First-principles data

## Kr (krypton) in Fm-3m, no. 225, pressure: 6 GPa
HSE06+D3 results
remark: doubtful
reciprocal of the direction-averaged inverse hole effective mass: 1.032 mₑ

## Ga6TeSe2S3 in P3m1, +1.5% uniaxial strain along [1-100]
HSE12 results
theoretical smallest direct gap: 1.045 eV

## BNaSe2 in I-42d, no. 122, at the lattice parameters of AgBSe2
PBEsol+D3(BJ) results
theoretical band gap: 2.52 eV

## Al2AsIn4P3Sb2 in R3, no. 146, (10-10) biaxial strain, ε = -1.5%
PBEsol0 results
theoretical smallest direct gap: 1.082 eV

## MoN4Na2Si in I-4, no. 82
PET-OMat-S (machine-learned potential) results
ΔHf: -0.71 eV per atom

## AlAs3Ga2 in I-4m2, no. 119, (001) biaxial strain, ε = -1.2%
PET-OMat-S (machine-learned potential) results
E_strain: 2.197 meV/atom
average in-plane normal stress (+ tensile, − compressive): -1.272 GPa

## BaCdSe4Ti in P21/m, no. 11, (100) biaxial strain, ε = +1%
EV93 results
reciprocal of the direction-averaged inverse hole effective mass: 1.267 mₑ

## Au3AgIn3Sb2 in I-4m2, -1% biaxial strain in the (110) plane
PBEsol results
DOS within ~0.2 eV of EF: 0.278 states/eV per atom
E_strain: 0.852 meV/atom
average in-plane normal stress (+ tensile, − compressive): -0.646 GPa

## CuTlO2 in P-4m2
BEEF-vdW results
C13: 74.61 GPa
C33: 61.71 GPa
C44: 2.46 GPa
polycrystalline Poisson's ratio ν (Hill average): 0.452

## ordered Cd0.5Mg0.5Se0.5Te0.5 in R3m, no. 160
PET-OMat-S+D3(BJ) (machine-learned potential) results
lowest zone-centre optic mode frequency (negative when imaginary): 35.10 1/cm

## Ca4GaNi4 in C2/m, no. 12
optB88-vdW results
DOS within ~0.2 eV of EF: 0.556 states/eV per atom

## BaCa2O8Si2Zn in P-3m1, no. 164
PBEsol results
remark: doubtful
reciprocal of the direction-averaged inverse hole effective mass: 1.958 mₑ

## chalcopyrite copper aluminum telluride, -0.75% axial strain in the [001] direction
PET-OMat-S (machine-learned potential) results
volume: 27.9 Å^3/atom

## Ag2NiSn4 in C2/m, no. 12
PBEsol results
remark: without LO-TO splitting
top zone-centre optical mode: 220 1/cm

## Au4ScSn in F-43m, no. 216
WC results
DOS within ~0.2 eV of EF: 0.496 states/eV per atom

## Ca3Ga3O14SbSi2 in P321, no. 150, (0001) biaxial strain, ε = +3%
SevenNet-l3i5 (machine-learned potential) results
E_strain: 11.02 meV/atom
average in-plane normal stress (+ tensile, − compressive): 4.438 GPa

## CFI3 in Pnma, no. 62, pressure: 6 GPa
rVV10 results
remark: doubtful
CBM effective mass: 0.98 mₑ

## In2Ni3 in P-3m1, no. 164
TPSS results
theoretical band gap: 0.00 eV

## TeSe in F-43m
PET-OMAD-S (machine-learned potential) results
total-energy difference E − E_P1: 539.1 meV/atom

## Ag9Cu in P4/m, no. 83, (100) biaxial strain, ε = +1.5%
PET-OMAD-S (machine-learned potential) results
volume: 16.3 Å^3/atom

## Al5Pt2Ti in I4/mmm, no. 139
r2SCAN+rVV10 results
DOS within ~0.2 eV of EF: 0.285 states/eV per atom

## Al2Ti2W in C2/m, no. 12, (001) biaxial strain, ε = +2.4%
EAM (force field) results
remark: doubtful: it relaxed to a cell whose proportions differ from the given one's by over 8%
volume: 18.2 Å^3/atom

## AuSn2Sb3 in Cm
optPBE-vdW results
DOS within ~0.4 eV of EF: 0.277 states/eV per atom

## CoCuIrTa in F-43m, no. 216
MACE-MPA-0 (machine-learned potential) results
ΔHf: -0.23 eV per atom